compound, space group, case, functional, remark, net unpaired spin inside the atomic Voronoi polyhedron [electrons]
diamond cubic Si, Fd-3m, "interstitial As, charge 0, spin 1/2, about Cs symmetry, nucleus: Si with 1 As at 2.27 Å and 3 Si at 2.31 to 2.36 Å, 2.27 Å from the atom with the most spin", r2SCAN on HSE06 geometries, -, 0.011
4H-SiC, -, "H-H pair (Hᵢ–Hᵢ), 4H polytype, charge -1, spin 1/2, about C1 symmetry, nucleus: Si with 1 H at 1.81 Å and 4 C at 1.89 to 1.94 Å, 3.88 Å from the atom with the most spin", DD-PBE0 on HSE06 geometries, this charge is never the stable one, 0.026